Simulation summary

## Ir [Fm-3m], He bound to a monovacancy
r2SCAN results
remark: not checked against measurements
log10 of the vacancy-to-host-atom ratio at which half of the helium is trapped at 100 °C: -67.7
log10 of the vacancy-to-host-atom ratio at which half of the helium is trapped at 400 °C: -37.0
log10 of the vacancy-to-host-atom ratio at which half of the helium is trapped at 800 °C: -22.7

## (111) surface of germanium with every outermost atom terminated by a single hydrogen atom, etch step (*Ge)3GeH + HF(g) → (*Ge)3GeF + H2(g) (HF replacing H), 1.25 nm² supercell
RPBE//r2SCAN+rVV10 results
remark: not checked against measurements
reactant adsorption energy (negative if bound): 0.02 eV
ΔE_rxn with reactants and products at infinite separation: -0.33 eV
relative energy of the adsorbed product state (separated reactants = 0): -0.32 eV
energy required to desorb the volatile reaction product: 0.00 eV